First-principles data

With r2SCAN+D3(BJ), we obtain for monoclinic AgAuBr4 (C2/m) a 50th-percentile optical transition energy of 1.121 eV. Calculations on Hf6VSb2 (P-62m) (at 6 GPa) with PBEsol+DMFT yield a maximum long-time d-shell magnetic moment in the paramagnetic phase of 0.246 Bohr magnetons, a largest instantaneous d-electron local moment of 1.870 Bohr magnetons and a m*/m_band of 1.063. With SCAN+rVV10, we obtain for fcc argon ((111)-plane biaxial strain: +1.6%) an average electron effective mass of 0.54 m0. In the lab, unstrained Ar (solid, Fm-3m) shows an electron mass of 0.45 m_e (from Wannier series of CH3I impurity, impurity exciton spectra). Calculations on orthorhombic iron distannide (FeSn2) (Fddd) (AFM, alternating (001) planes) with PBEsol yield a unit cell dimension a of 5.303 angstrom, a b-axis length of 9.360 angstrom, a cell length c of 17.64 angstrom, a density ρ of 8.900 g/cm³ and an avg. NN distance rNN of 2.700 angstrom. With HSE06, we obtain for Cs2SeS2 (Cmc21) (-1% uniaxial strain along [001]) a theoretical lowest direct band-gap energy E_dir of 2.240 eV and a hole eff. mass (directional harmonic avg.) of 3.745 m0. Calculations on NaIn3Sb2Te2 (P-4m2) with PET-MAD-S 1.6 (machine-learned potential) yield a frequency of the lowest Γ-point optical mode (negative values denote imaginary frequencies) of 26.74 cm⁻¹. With WC, we obtain for rock salt barium oxide (Fm-3m) (+3% shear, axes [001] and [110]) (remark: doubtful) a hole eff. mass (directional harmonic avg.) of 0.998 m0. With HSE06, we obtain for monoclinic C3H9Br2ISe (C2/c) (remark: doubtful) a hole eff. mass (directional harmonic avg.) of 5.704 m0. Calculations on monoclinic BaSr3Pt4Te4 (C2/m) (uniaxial strain ε = -0.5% along [010]) with MACE-MPA-0 (machine-learned potential) yield an average volume per atom of 27.6 Å³/atom. Calculations on tetragonal AgCo2SbTe4 (I-42m) with r2SCAN yield a mean density of states in a window of roughly ±0.2 eV centred on EF of 0.792 states/eV per atom, an elastic stiffness coefficient c11 of 67.98 GPa, an elastic stiffness coefficient c12 of 48.45 GPa, an elastic stiffness coefficient c13 of 51.01 GPa, an elastic stiffness coefficient c33 of 70.55 GPa and an elastic stiffness coefficient c44 of -1.74 GPa. Calculations on orthorhombic LaIrSn2 (Cmcm) with PBEsol yield an enthalpy of formation of -0.70 eV per atom. Calculations on Ti4MoCu3 (P4/mmm) with LDA yield a mean density of states in a window of roughly ±0.2 eV centred on EF of 1.252 states/eV per atom, a spin polarization near EF of -0.24 % and a largest local magnetic moment (spin contribution) of 0.348 Bohr magnetons. With PBEsol+DMFT, we obtain for Mg3Y4Co2 (P2/m) (-0.75% uniaxial strain along [100]) a maximum long-time d-shell magnetic moment in the paramagnetic phase of 0.205 Bohr magnetons, a largest instantaneous d-electron local moment of 1.409 Bohr magnetons and a m*/m_band of 1.146. With HSE06, we obtain for AlB4N5 (Imm2) a theoretical lowest direct band-gap energy E_dir of 4.736 eV. With MN12-SX, we obtain for monoclinic arsenic trioxide (As2O3) (P21/m) a theoretical VBM–CBM gap of 4.97 eV. As measured, As2O3 (monoclinic, P21/c) has a band gap of 4.0 eV. With PET-OMat-S (machine-learned potential), we obtain for orthorhombic Pb2GeMgTe4 (Cmmm) a bulk modulus K of 42 GPa. With PBEsol, we obtain for rhombohedral Lu2C (R-3m) an elastic stiffness coefficient c13 of 24.05 GPa, an elastic stiffness coefficient c33 of 128.9 GPa, an elastic stiffness coefficient c44 of 19.43 GPa, a Poisson's ratio from the Hill-averaged bulk and shear moduli of 0.276, an isotropic aggregate VP of 3.545 km s⁻¹ and a shear sound speed (polycrystalline) of 1.971 km s⁻¹. With HSE06, we obtain for Al2TaC2 (C2/c) a mean density of states in a window of roughly ±0.2 eV centred on EF of 0.199 states/eV per atom, a polycrystalline shear modulus in the Voigt-Reuss-Hill approximation of 84.14 GPa, a Young's modulus (Voigt–Reuss–Hill average) of 218.6 GPa, a Poisson's ratio from the Hill-averaged bulk and shear moduli of 0.299, an isotropic aggregate VP of 6.317 km s⁻¹ and a shear sound speed (polycrystalline) of 3.385 km s⁻¹. Calculations on cubic CuSn3 (Pm-3m) with SCAN (remark: doubtful) yield a mean density of states in a window of roughly ±0.2 eV centred on EF of 0.331 states/eV per atom and a ⟨vF⟩ of 9.612 10⁵ m/s. With r2SCAN+D4, we obtain for orthorhombic Ga2AlN3 (F222) (remark: doubtful: it includes the strain energy of another functional's geometry) a total energy with respect to the C2221-ordered phase of 1.577 meV per atom. With PBEsol, we obtain for SrPd2AsP3 (Imm2) a mean density of states in a window of roughly ±0.2 eV centred on EF of 0.197 states/eV per atom. Calculations on Kr (Im-3m) with SevenNet-0+D3(BJ) (machine-learned potential) yield an average volume per atom of 50.6 Å³/atom. Calculations on triclinic C4Br4S3 (P-1) ((010)-plane biaxial strain: +0.75%) with r2SCAN+D3(BJ)-ATM yield an average volume per atom of 23.3 Å³/atom. With r2SCAN+D3(BJ), we obtain for trigonal TaW3SSe7 (P3m1) a unit cell dimension a of 3.320 angstrom, a cell length c of 25.85 angstrom, a density ρ of 8.864 g/cm³ and an avg. NN distance rNN of 2.525 angstrom.